Calculated properties

B2GP-PLYP-D3(BJ)//ωB97X-D3(BJ) predicts that the gas-phase dissociative ionization e⁻ + MoCp(CO)(NO) → Mo(CO)(NO)⁺ + Cp + 2 e⁻ (remark: not checked against measurements; the double hybrid and the other functionals disagree) has a thermodynamic threshold energy at 0 K of 12.82 eV. B2GP-PLYP-D3(BJ)//ωB97X-D3(BJ) gives electron-impact ion-pair formation from gas-phase MoOCl giving MoO⁺ and Cl⁻ (remark: not checked against measurements; a ground state's spin is unsure) a thermodynamic threshold energy at 0 K of 8.67 eV. CCSD(T)//ωB97X-D3(BJ) gives the gas-phase dissociative electron attachment e⁻ + ZrF(NMe2) → ZrF + NMe2⁻ (remark: not checked against measurements; a ground state's spin is unsure) a thermodynamic threshold energy at 0 K of 3.23 eV. ωB97M-V//ωB97X-D3(BJ) gives the gas-phase ion-pair formation e⁻ + Nb(vinyl)F4 → NbF4⁻ + C2H3⁺ + e⁻ (remark: not checked against measurements; far from the other functionals) a thermodynamic threshold energy at 0 K of 9.46 eV.